First-principles data

Formula  Symmetry  Method  Absorption cross section per unit volume of a small sphere in water from 400 to 700 nm [μm²/μm³]  Absorption cross section per unit volume of a small sphere in water from 700 to 1350 nm [μm²/μm³]
Bi3Pd12Te  No. 123  r²SCAN  14  4.1
Ga2Mg3Zn9  No. 71  r²SCAN  6.7  1.9